First-principles data

TiNiGe (010) in Pnma, 7.4 Å thick film
functional: LDA
calculated band gap: 0.0 eV

La2Cu2O5 in P42/m, substitutional Hf impurity at the La site (HfLa), 1/8 substitution
functional: r²SCAN
remark: doubtful
substitution energy: 0.0 eV

Sc2Pt8As in P4/mmm
functional: HSE06
density of states within about 0.4 eV of the Fermi level: 0.302 states/eV per atom

Mg3ZnAl (110) in C2/m, 4.2 Å thick film
functional: r²SCAN+D3(BJ)
surface energy: 0.9 J/m²

Co3Zn (11-20) in P-6m2, 3.8 Å thick film
functional: r²SCAN
surface energy: 2.1 J/m²

CaMg5Ag2 (010) in Immm, 4.3 Å thick film
functional: r²SCAN+D3(BJ)-ATM
calculated band gap: 0.0 eV

W2TiMoS8 in Pmm2, substitutional P impurity at the S site (PS) (next to 2 Mo and 1 W), 1/32 substitution
functional: PBEsol
remark: doubtful: it includes the strain energy of another functional's geometry
substitution energy: 1.8 eV

cadmium polonide (110) in F-43m, 14.2 Å thick film
functional: PBEsol
calculated smallest direct gap: 0.446 eV

Mg4Co (001) in C2/c, 11.7 Å thick film
functional: rMS-RPBEl
density of states within about 0.2 eV of the Fermi level: 0.502 states/eV per atom
spin polarisation near the Fermi level: -6.59 %
largest spin moment on one atom: 1.210 μB

Fe5Zn (010) in Cmmm, 5.9 Å thick film
functional: MACE-MPA-0 (machine-learned potential)
surface energy: 2.5 J/m²

Ta5WAl2C4 in P-3m1, neutral W-on-Ta antisite (WTa) (site 3 of 3), 48 atoms per supercell, pure elements as reference
functional: HSE06
remark: doubtful: it includes the strain energy of another functional's geometry
formation energy: 2.2 eV

La3Rh9B2Ge in P-3m1, neutral vacant B site (VB), supercell of 30 atoms
functional: HSE06
density of states within about 0.4 eV of the Fermi level: 0.562 states/eV per atom

beta-lead(IV) oxide, substitutional Sc impurity at the Pb site (ScPb), 1/8 substitution
functional: HSE12s
calculated widest gap near the Fermi level: 0.488 eV
calculated gap between filled and empty levels: 0.000 eV
experimental value: undoped PbO2 (β, P42/mnm): optical gap = 1.7 eV

FrKCl2 in R-3m
functional: HLE16
mean electronic relative permittivity: 2.013
long-wavelength refractive index (mean over directions): 1.419
birefringence (extraordinary less ordinary index): 0.005

Rh2Al5 in P63/mmc, substitutional Co impurity at the Rh site (CoRh) (9-fold site), 1/8 substitution
functional: SevenNet-l3i5 (machine-learned potential)
substitution energy: 0.6 eV

full-Heusler FeCo2Ge, substitutional Zn impurity at the Fe site (ZnFe), 1/8 substitution
functional: r²SCAN
lattice constant a: 5.694 Å
mean distance from the doped site to its 8 nearest neighbours: 2.510 Å
change in volume per atom: -0.491 %

Y3Al in Pm-3m
functional: HSE06
density of states within about 0.2 eV of the Fermi level: 0.988 states/eV per atom
mean Fermi velocity: 3.803 10⁵ m/s

Ba4SrAu (010) in P21/m, 8.4 Å thick film
functional: HSE06
calculated band gap: 0.0 eV

PdSe, (11-20) film, about 11 Å thick, with S for the outermost Se
functional: PBEsol
work function: 5.4 eV

TiNi2Si2 in I4/mmm, neutral vacant Ni site (VNi), supercell of 25 atoms
functional: BEEF-vdW
density of states within about 0.4 eV of the Fermi level: 0.642 states/eV per atom

V14MoIr in P4/mmm, neutral vacant vanadium site (Va_V) (site 5 of 5), 32 atoms per supercell, pure elements as reference
functional: PBEsol
formation energy: 3.0 eV

calcium metagermanate in R-3, neutral vacant Ca site (VCa), supercell of 40 atoms
functional: HSE06
calculated widest gap near the Fermi level: 4.398 eV
calculated gap between filled and empty levels: 0.221 eV
net spin moment of the cell: 2 μB
largest spin moment on one atom: 0.437 μB

Sb2CrS6 in C2/m, sheet, 2 layers
functional: r²SCAN+rVV10
density of states within about 0.2 eV of the Fermi level: 0.338 states/eV per atom
spin polarisation near the Fermi level: -26.38 %
largest spin moment on one atom: 2.748 μB

YZrGe (100) in P4/nmm, 8.3 Å thick film
functional: r²SCAN
surface energy: 1.6 J/m²

Ca2RhPt3 in R-3m, neutral Ca vacancy, 24-atom cell, from the pure elements
functional: PBEsol
formation energy: 3.0 eV

Sc8As3Te3Se in R-3m, neutral Te interstitial, 30-atom cell
functional: LDA
density of states within about 0.4 eV of the Fermi level: 0.523 states/eV per atom

LiCaAs in P4/nmm, neutral As-on-Li antisite (AsLi), 24 atoms per supercell, pure elements as reference
functional: LDA
remark: doubtful: it includes the strain energy of another functional's geometry
formation energy: 2.3 eV

InSb2Se (010) in P-1, 14.0 Å thick film
functional: PBEsol
calculated band gap: 0.7 eV

Nb4CoAs (101) in P4/mcc, 7.8 Å thick film
functional: vdW-DF-C09
work function: 3.8 eV

chalcopyrite CdGeP2 in I-42d, V substituting for Cd, 25% V
functional: HSE06
calculated gap between filled and empty levels: 0.979 eV
net spin moment of the cell: 3 μB
largest spin moment on one atom: 2.421 μB

RhPd2Cu5 in I4/mmm, neutral Pd vacancy, 32-atom cell, from the pure elements
functional: vdW-DF3-opt1
remark: doubtful: it includes the strain energy of another functional's geometry
formation energy: 1.5 eV

Sc10In3Sb3 in P-62m, neutral vacant In site (VIn), 32 atoms per supercell, pure elements as reference
functional: r²SCAN+SOC
formation energy: 2.8 eV